First-principles data

Crystal & System & Theory & Remark & E$_{des}$(etch product) [eV] \\
\hline
glassy AlF$_{3}$ & reaction AlCl3* → Al vacancy + AlCl3(g) at a top Al atom (originally bonded to 5 F), lateral cell area of 1.39 nm² & r²SCAN+rVV10 & not checked against measurements; a state may be metastable; one site of one small amorphous model & 3.34 \\